At the PBE level, a (010) slab of GeHfO4 in P21/m (film thickness 5.8 Å) (remark: doubtful: it includes the strain energy of another functional's geometry) shows a surface energy of 0.28 J/m2. At the PBEsol level, In2Ga2As3P in Cm shows a lattice constant a of 7.127 Å, a lattice constant b of 4.122 Å, a lattice constant c of 13.71 Å, a density of 5.235 g/cm³, a mean distance to the nearest neighbour of 2.489 Å and a mean distance from P to its 4 nearest neighbours of 2.535 Å.